Computed values

When SiH<sub>4</sub> on Si-terminated IrSi(011) (cell axes b < a < c) pre-covered with 5.1 F/nm² (cell cross-section 1.57 nm^2) is calculated with rev-vdW-DF2 (remark: this method missed its lab check on clean surfaces; an adsorbed state may be short-lived; it may split as it lands), the adsorption energy ΔE<sub>ads</sub> (exothermic negative) is -0.55 eV.
We ran RPBE at r2SCAN's lattice on substitutional Al on the Hf site next to substitutional S on the O site in monoclinic HfO<sub>2</sub> in P2<sub>1</sub>/c, No. 14 (charge +3, at a 3-fold site of O, C1 symmetry, local vibrational mode: the 2nd highest of 2, mainly a stretch of O-S) (remark: its lab check passed, but had no case like this; may lie within the host's longitudinal optical band) and found that its harmonic vibrational wavenumber is 826 cm^-1.
We ran r2SCAN ΔSCF on r2SCAN+rVV10 geometries on a surface F atom (bonded to Si, and to Zr of the adsorbate; 0.5 Å below the adsorbate-free surface's top heavy atom) beside intact adsorbed ZrCl4 on amorphous SiO2 with 4.1 F per nm² (coverage 0.69 per nm²) (remark: its lab check passed, but had no case like this; one small patch, and a learned potential made the glass; the surface is metastable, as it has a lower form) and found that its F 1s core-level binding energy (CLBE, from the surface's pre-adsorption vacuum level, aligned to one measured peak) is 693.85 eV.
When the reaction Si-CH3 + H2S → Si-SH + CH4 of one molecule with one Si-CH3 bond in porous organosilicate glass (SiCOH) with a CH3:Si ratio of 2:3 (Si<sub>27</sub>C<sub>18</sub>O<sub>45</sub>H<sub>54</sub> model) (at one Si–C bond, 1.84 Å long, picked to give a low transition state, the attacked Si bound to 3 O and 1 C and the leaving C bound to 3 H and 1 Si at 111°, 111° and 112° to the bond, as it is before the molecule comes) is calculated with r2SCAN+rVV10 (remark: the glass is a bond-switching model), the QTAIM charge of the attacked Si center is 3.16 e and the Bader charge on the leaving C atom is -0.80 e.